[r2SCAN] HfPd4Sb4Zr2 in I-42m, no. 121: Hf 5d PDOS per atom integrated over occupied states = 2.9, DOS-weighted average of E − E_VBM over occupied Hf 5d states = -2.52 eV, Zr 4d PDOS per atom integrated over occupied states = 3.0, DOS-weighted average of E − E_VBM over occupied Zr 4d states = -2.44 eV, Pd 4d PDOS per atom integrated over occupied states = 9.2, DOS-weighted average of E − E_VBM over occupied Pd 4d states = -3.83 eV
[r2SCAN] La2O6ScY in P2_1/c, no. 14: C11 = 262 GPa, C12 = 121 GPa, C13 = 107 GPa, C22 = 257 GPa, C23 = 104 GPa, C33 = 225 GPa
[r²SCAN+rVV10] As5La4Mn2 in P-3m1, no. 164: minimum manganese–arsenic bond distance d_min = 2.51 Å, minimum lanthanum–arsenic bond distance d_min = 3.02 Å
[r2SCAN] PtRh4Sc5 in P4/mmm, no. 123: CIELAB lightness = 73, a* value = 7, colour coordinate b* = 23, CIELAB chroma C* = 24
[r²SCAN+U] Cl6CsK2Pu in R3, no. 146: DOS-weighted average of E − E_VBM over occupied Pu 5f states = -0.55 eV, Cl 3p PDOS per atom integrated over occupied states = 5.6, DOS-weighted average of E − E_VBM over occupied Cl 3p states = -2.55 eV
[r2SCAN] Cu3Te4Zn in P-43m, no. 215: formation energy from the elements = -0.13 eV/atom
[HSE06] K4O8P2Pd in C2/m, no. 12: calculated E_g (direct) = 4.08 eV, calculated band gap including spin-orbit coupling = 4.03 eV
[HSE06] CaNiPt3O8 in R-3m: magnitude of the largest Ni magnetic moment within atomic spheres = 1.74 μB